Calculated properties

wurtzite AlN co-doped with B (4.17% of cation sites) and Y (4.17% of cation sites), stress-free, one quasi-random Al44B2Y2N48 cell by HSE06 on r2SCAN+rVV10 geometries (remark: this method missed its lab check) → calculated band gap E$_g$ (counting any defect levels) 5.41 eV